Computed values

gaseous FeOF, name: fluorooxoiron / CCSD(T)//ωB97X-D3(BJ) (remark: not checked against measurements; a ground state's spin is unsure; spin-contaminated) / adiabatic ionization potential: 10.77 eV
the reaction NHN* → NH* + N* on N/Ti-terminated TiN(100) / r2SCAN+rVV10//rev-vdW-DF2 (remark: not checked against measurements) / Δ_rE for separately adsorbed species: 0.43 eV
pristine NiAl(110) surface, etch step HF(g) → F (on 1 Al) + H (on 1 Al and 2 Ni) (HF breaking its H-F bond), 0.92 nm² cell / r2SCAN+rVV10 / Bader charge on the reacting F atom in the transition state: -0.81 e / Bader charge on the reacting H atom in the transition state: 0.35 e
SiCl2 adsorbed on Co/Si-terminated CoSi(100) precovered with 10.2 O per nm², 1.17 nm² cell / RPBE//rev-vdW-DF2 (remark: the same calculation in rev-vdW-DF2 missed its lab check on clean surfaces; the surface itself rearranges; the layer rearranges into a lower form than its reference; the layer has a lower arrangement that the search missed; may include a further rebuilding of the surface) / surface binding energy of the adsorbate, E_b (negative if bound): -1.03 eV / change in E_ads with respect to the pristine surface (positive = less strongly bound): 0.53 eV
a-ZrO₂/a-Al₂O₃ stack, interstitial H (charge -1; 0.3 Å into the amorphous ZrO2 from the interface; nearest its centre are H at 0.0 Å, Al at 1.7 Å and Zr at 1.9 Å) in a stack / PBEsol on HSE06 geometries (remark: atoms' shifts narrowly missed their lab check; one small model of the interface) / initial-state shift in the 2p binding energy of one aluminum atom caused by the defect centered 3.4 Å away: -0.24 eV / defect-induced chemical shift of the oxygen 1s binding energy (initial state, one atom, lower-valued of 2 environments at 3.5 Å from the defect centre): -0.37 eV / defect-induced O 1s core-level binding energy shift (initial-state approximation, single atom at 3.5 Å from the defect centre, higher-valued of 2 groups there): -0.15 eV
gaseous BMe2Cl, name: chlorodimethylborane / ωB97M-V without VV10//ωB97X-D3(BJ) (remark: not checked against measurements) / mean electronic polarisability at zero frequency: 8.11 Å^3
Lu₃Ge₄ in Cmcm, r2SCAN structure, axes a < b < c / PBEsol / resistivity–mean free path product for transport along a, constant-λ approximation: 21.6 ×10⁻¹⁶ Ω m² / resistivity–mean free path product for transport along b, constant-λ approximation: 33.9 ×10⁻¹⁶ Ω m² / resistivity–mean free path product for transport along c, constant-λ approximation: 25.5 ×10⁻¹⁶ Ω m² / ρ×λ figure of merit (constant mean free path, from the isotropic average of the conductivity tensor): 26.1 ×10⁻¹⁶ Ω m²
the fourth transition state in the aqueous cleavage of the Si-N bond of Si(NH2)3-N(SiH3)2 (a cluster model of silicon nitride) by HF, 3 further explicit waters, etchant at 1 mol/L, associative path; at this point: 2 H transfers / B3LYP-D4/C-PCM / r(Si–N_leaving): 2.072 angstrom / abs(ν_imag): 1000 cm^-1
an adlayer of N(CH3)2 on Hf/N-terminated HfN(100), 1.03 nm² cell / RPBE//rev-vdW-DF2 (remark: not checked against measurements; a forced packing, past saturation; the program warned about an electronic state) / adlayer formation energy per adsorbate at 6.8 nm⁻², from CH₄(g), NH₃(g) and H₂(g): 3.02 eV / adlayer formation energy per adsorbate at 7.8 nm⁻², from CH₄(g), NH₃(g) and H₂(g): 3.87 eV
the bcc Mo(110) / 3 atomic planes of O-terminated monoclinic MoO2(010) / bcc Mo(110) junction, listed from the bottom up, matched at 12:3:12 surface cells, strained by up to 2.8%, each crystal's close-packed rows turned from the last one's by 12° then 12° / r²SCAN (remark: this method missed its lab check; an idealized interface; a layer is distorted or partly rebuilt; a lower structure may exist) / work of adhesion W_ad of the interface between MoO₂ and the top Mo layer: 3.21 J/m^2
single Ni atom on freestanding 1T-PtSe₂ monolayer with two Se vacancies at nearest sites on opposite faces / RPBE on r2SCAN+rVV10 geometries (remark: not checked against measurements) / energy barrier for passing through the monolayer from the landing site: 0.98 eV
gaseous Mo(OAc)2, name: bis(acetato)molybdenum / ωB97M-V//ωB97X-D3(BJ) (remark: a ground state's spin is unsure) / Mo 5s component of the MO hosting the attached electron after geometry relaxation of the anion: 47 % / Mo 4d component of the MO hosting the attached electron after geometry relaxation of the anion: 42 % / O 2p component of the MO hosting the attached electron after geometry relaxation of the anion: 6 % / excess-electron MO fraction outside the free atoms' occupied AO shells (optimized anion): 5 % / rms radius of the added electron's orbital at the anion equilibrium geometry: 1.8 angstrom